PET-MAD-S 1.6 (machine-learned potential) run on Ga₂In₂PSb₃ (P3m1, No. 156), cell parameters taken from In₂Ga₂AsSb₃ (remark: without LO-TO splitting) finished: highest-frequency Γ mode without LO–TO splitting = 306 cm^-1
DFT-LDA run on Rh (R3̄m, No. 166) (remark: without LO-TO splitting) finished: highest-frequency Γ mode without LO–TO splitting = 244 cm^-1